First-principles data

* Ga2Be4Th5Ge2Si3 (space group Cmcm): r2SCAN bulk elastic modulus 107 GPa
* HgAl2O4 (space group Fd-3m): r2SCAN+rVV10 bulk elastic modulus 194 GPa
* Sc6TeO12 (space group R-3): r2SCAN bulk elastic modulus 178 GPa
* YBaGe (space group I4/mmm): r2SCAN bulk elastic modulus 34 GPa
* Hf3C2 (space group Fddd): r2SCAN bulk elastic modulus 180 GPa
* In2Ni2La (space group C2/m): PBEsol bulk elastic modulus 87 GPa
* CuInSe2 (copper indium diselenide) (space group P3m1): r2SCAN+rVV10 bulk elastic modulus 72 GPa; vs experiment: CuInSe2 (chalcopyrite, I-42d): bulk modulus = 53.6 GPa
* Al2(B3O7)(OH) (space group Pnma): r2SCAN bulk elastic modulus 42 GPa
* ReCu2Br6 (space group P-3): r2SCAN+rVV10 bulk elastic modulus 20 GPa
* AlBiO3 (space group Pcca): r2SCAN bulk elastic modulus 99 GPa
* W6Th2BaSi6C3 (space group P4/mmm): r2SCAN bulk elastic modulus 170 GPa
* SnHfO4 (space group Cmmm): r2SCAN bulk elastic modulus 216 GPa
* Ti12HfNiO28 (space group C2/m): r2SCAN+U bulk elastic modulus 221 GPa
* Ga3Zn5MgSb3N12 (space group Pc): r2SCAN+rVV10 bulk elastic modulus 163 GPa
* SnPtNb (space group F-43m): r2SCAN bulk elastic modulus 160 GPa
* ThCuYTe4 (space group P2/m): r2SCAN+D4 bulk elastic modulus 27 GPa